Computed values

- C10H11NO3S [P-1, #2]: HSE06 theoretical lowest direct bandgap 4.52 eV, theoretical band gap including spin-orbit coupling 4.50 eV
- Ca2AgAl [P4/mmm]: r2SCAN imaginary part of the interband dielectric function at 0.5 eV 62, imaginary part of the interband dielectric function at 0.75 eV 37, imaginary part of the interband dielectric function at 1 eV 18, imaginary part of the interband dielectric function at 1.25 eV 10, imaginary part of the interband dielectric function at 1.5 eV 9.0, imaginary part of the interband dielectric function at 2 eV 7.3
- CsTlF3 [Fm-3m, #225]: r2SCAN electron effective mass m_n* (density of states) 1.8 m0, effective density of states at the conduction band edge at 300 K 6e+19 cm⁻³, energy separation to the next conduction band 3.27 eV, hole effective mass 1.0 m0, hole DOS effective mass 3.7 m0, valence band effective density of states N_v at 300 K 1.8e+20 cm⁻³
- SrCa3Au [P21/m, #11]: r2SCAN (ρλ)_max (worst transport axis) 33.5 ×10⁻¹⁶ Ω m²
- Ta4Nb2Fe7 [R-3m, #166]: r2SCAN zz component of the Nb electric-field-gradient tensor in its principal axis system 0.91 ×10²¹ V/m², asymmetry parameter η of the Nb EFG tensor 0.00, absolute value of the nuclear quadrupole coupling constant of niobium 7.02 MHz, maximum niobium nuclear quadrupole resonance (NQR) frequency 1.17 MHz
- Ca8MgPt2 [C2/m, #12]: r2SCAN ⟨q_Bader⟩(Ca) 1.12 e, ⟨q_Bader⟩(Mg) -2.38 e, ⟨q_Bader⟩(Pt) -3.31 e
- spinel ZnCr2Se4: r2SCAN average QTAIM atomic volume of Zn 15.0 Å^3, average QTAIM atomic volume of Cr 10.6 Å^3, average QTAIM atomic volume of Se 27.5 Å^3
- Pu(OH)2Cl [P21/m, #11]: r2SCAN O–H nearest-neighbor distance 0.97 Å, Pu–O nearest-neighbor distance 2.40 Å, H–Cl nearest-neighbor distance 2.54 Å
- Sr2GaN [Pnma, #62]: r²SCAN+rVV10 small-sphere absorption in water over the 400–700 nm range 18 μm²/μm³, small-sphere absorption in water over the 700–1350 nm range 18 μm²/μm³
- Sc3Ti [Imm2, #44]: r2SCAN largest spin magnetic moment in an atom-centered sphere 1.45 μ_B
- Mn4PdS8 [C2/m]: r2SCAN Mn-3d N(E_F) per eV per Mn atom 0.31, Pd-4d N(E_F) per eV per Pd atom 0.50, S-3p N(E_F) per eV per S atom 0.25
- Cs2TlSbCl6 [Fm-3m]: HSE06 theoretical lowest direct bandgap 1.85 eV, theoretical band gap including spin-orbit coupling 1.21 eV, theoretical SOC-corrected minimum direct gap 1.21 eV